Crystal; System; Theory; Remark; Result
free pair of neutral sodium and chromium atoms; lowest state found, impact parameter b = 0, vs. E_cm; scalar-relativistic CCSD(T); not checked against measurements; "r_min(E = 3 eV) 1.713 angstrom; r_min(E = 10 eV) 1.412 angstrom; r_min(E = 30 eV) 1.151 angstrom; r_min(E = 100 eV) 0.865 angstrom; r_min(E = 300 eV) 0.608 angstrom; r_min(E = 1000 eV) 0.4122 angstrom"
amorphous SiO2 surface with an OH density of 4.1 nm⁻²; "TiCl4 adsorbed on a full inhibitor layer of acetic acid (bound by AcOH + OH* → C2H3O2* + H2O; 3.4 per nm²), simulation cell cross-section 1.45 nm²"; optB88-vdW//r2SCAN+rVV10; "not checked against measurements; one patch of a glass that a learned potential made; the slab has a lower form"; molecular adsorption energy, E(surface + molecule) − E(surface) − E(molecule) -0.88 eV
clean W(110); "MoOF4 adsorbed on a full inhibitor layer of bis(dimethylamino)dimethylsilane (bound by SiMe2(NMe2)2 → SiC4H12N* + C2H6N*; 1.3 per nm²), simulation cell cross-section 1.48 nm²"; r2SCAN+rVV10; not checked against measurements; molecular adsorption energy, E(surface + molecule) − E(surface) − E(molecule) -1.73 eV
baddeleyite (ZrO2); Mn in an interstitial position (Mn_i), under the most favourable growth conditions for the dopant, Δμ_Mn = 0 eV relative to the elemental phase; r2SCAN with HSE06 band edges; "a lower state may be missing; not checked against measurements"; defect formation energy E^f for a mid-gap Fermi level 0.33 eV